Calculated properties

Crystal & Space group & System & Theory & Remark & Result \\
\hline
ordered Sn$_{0.125}$Ge$_{0.875}$ & Amm2 & neutral Vac$_{Sn}$ defect, calculated in a cell of 32 atoms & optB88-vdW & - & density of states within about 0.4 eV of the Fermi level 0.185 states/eV per atom \\
Sc$_2$Lu$_2$As$_3$P & I4/mmm & - & GGA-PBE & - & density of states within about 0.4 eV of the Fermi level 0.137 states/eV per atom; energy of mixing from LuScP2 and LuScAs2 in the P4/mmm structure 11.25 meV/atom \\
ordered Hf$_{0.25}$Ti$_{0.75}$N & Cmmm & Zr$_{Ti}$ defect (site 2 of 2), biaxial ε$_∥$ = +1% in (001) ({110} in cubic indices), 16.7% Zr & PBE+SOC & - & density of states within about 0.4 eV of the Fermi level 0.402 states/eV per atom \\
HfMn3Fe3Si6 & P2 & - & DFT-LDA & not the ground state & density of states within about 0.4 eV of the Fermi level 0.819 states/eV per atom; spin polarisation near the Fermi level -12.72 %; largest spin moment on one atom 1.369 μB \\
TaMoSe4 & P-6m2 & - & PBE+D3(BJ) & - & density of states within about 0.4 eV of the Fermi level 0.366 states/eV per atom \\
WNbTaHf$_2$C$_5$ & Cm & - & WC & - & density of states within about 0.4 eV of the Fermi level 0.316 states/eV per atom \\
Al$_5$Ni & Cmmm & neutral Al$_{Ni}$ defect, calculated in a cell of 36 atoms & optB88-vdW & - & density of states within about 0.4 eV of the Fermi level 0.428 states/eV per atom \\
TiTaCN & P4/mmm & - & GGA-PBEsol & - & density of states within about 0.4 eV of the Fermi level 0.359 states/eV per atom \\
CoTiSi & Pnma & - & r2SCAN meta-GGA & - & density of states within about 0.4 eV of the Fermi level 0.738 states/eV per atom \\
Ti$_2$Zr$_3$HfN$_6$ & P-3m1 & neutral Vac$_{Ti}$ defect, calculated in a cell of 48 atoms & LAK & - & density of states within about 0.4 eV of the Fermi level 0.309 states/eV per atom \\
Cd$_8$RbCsAs$_6$ & P2/m & - & r2SCAN+D3(BJ) & - & density of states within about 0.4 eV of the Fermi level 0.043 states/eV per atom \\
In$_4$NSb$_3$ & Amm2 & Si$_{Sb}$ defect (site 2 of 2), 8.33% Si doping & DFT-LDA & - & density of states within about 0.4 eV of the Fermi level 0.334 states/eV per atom \\
TaS2 & - & neutral S-on-Ta antisite in a sheet, 36-atom cell & optB88-vdW & - & density of states within about 0.4 eV of the Fermi level 0.422 states/eV per atom \\
ordered SnS$_{1.5}$Te$_{0.5}$ & P3m1 & - & optB88-vdW & - & density of states within about 0.4 eV of the Fermi level 0.263 states/eV per atom \\
L12 Au$_3$Ag & - & - & WC & - & density of states within about 0.4 eV of the Fermi level 0.267 states/eV per atom; shear modulus (Hill average) 37.18 GPa; Young's modulus (Hill average) 104.1 GPa; energy of mixing from Au and Ag in the Fm-3m structure -43.57 meV/atom \\
ReFeTh$_2$B$_8$ & Amm2 & - & optB86b-vdW & - & density of states within about 0.4 eV of the Fermi level 0.363 states/eV per atom; spin polarisation near the Fermi level -4.80 %; largest spin moment on one atom 1.491 μB \\